vdW-DF-C09 predicts that tetragonal ZrGaNi$_{6}$ [P4/mmm] (remark: doubtful: it includes the strain energy of another functional's geometry) has an E$_{f}$ of -0.36 eV per atom.
DFT (PBEsol) gives monoclinic HgAsP [C2] (ε_[010] = -3.6%, uniaxial) a DOS within ~0.2 eV of E$_{F}$ of 0.210 states/eV per atom and a uniaxial stress σ (positive in tension) of -1.264 GPa.
r2SCAN meta-GGA predicts that SbNO2F6 [Cmmm] (remark: doubtful) has a hole eff. mass (directional harmonic avg.) of 4.443 mₑ.
DFT (PBEsol) predicts that FeNbF6 [Fm-3m] (spins alternating (001) planes) has a calculated density of 3.410 g cm⁻³ and an average nearest-neighbor distance of 1.966 Å.
DFT (PBEsol) gives Ti2MoGe6 [C222] an E$_{f}$ of -0.44 eV per atom.
r2SCAN meta-GGA predicts that alpha-NbO2 [I41/a] (+1% biaxial strain in the (001) plane, other dimensions held) has a calculated direct band gap of 0.808 eV.
DFT (PBEsol) predicts that YLuBi2 [P4/mmm] has a bulk modulus K of 60 GPa.
HSE06 hybrid DFT gives orthorhombic ScNi$_{2}$Pt$_{2}$Au [Imm2] (+1.6% (001) biaxial strain) an atomic volume of 15.2 Å³ per atom.